Pt5B2 in C2/c, (20-1) surface; r2SCAN+rVV10; E_surf 1.84 J/m^2